Crystal; Space group; Case; Theory; Remark; Typical Hf–Hf NN distance [angstrom]; Typical dNN(Hf→Si) [angstrom]; Typical Si–Si NN distance [angstrom]
hafnium disilicide; Cmcm, no. 63; random distribution of Hf on the Si sublattice, c = 5.9/100 per lattice site, or 9% relative to Si sites only; DFT (PBEsol); "many defects may have changed form on relaxing; a cell changed shape, which a film might not allow"; 2.91; 2.66; 2.48